r²SCAN gives a Ga atom (neighbours O at 1.84, 1.85, 1.86 and 1.95 Å; nearest metal Zn at 2.76 Å; 4.65 Å from the defect) at an O vacancy (charge +1; the missing O was bonded to 1 Ga and 2 Zn; nearest metals Zn at 1.6 Å, Zn at 2.0 Å, Ga at 2.8 Å, Ga at 3.2 Å and Ga at 3.4 Å) in gallium zinc oxide (amorphous, 1 Ga per 1 Zn) (remark: not checked against measurements; a learned potential made the glass; this method's Ga and In couplings were 30 to 70% too small in two measured radicals; the isotropic part lacks core polarization; this form is never the stable one in HSE06) an isotropic hyperfine parameter for ⁶⁹Ga of 51.7 MHz, a smallest-magnitude principal value of the ⁶⁹Ga hyperfine tensor of 50.4 MHz, an intermediate-magnitude principal component of the gallium-69 hyperfine interaction of 50.7 MHz and a principal ⁶⁹Ga HFCC (largest in magnitude) of 54.0 MHz.